Calculated properties

LDA predicts that RhIr5 (Pmm2, orthorhombic) has a density of states within about 0.4 eV of the Fermi level of 1.296 states/eV per atom.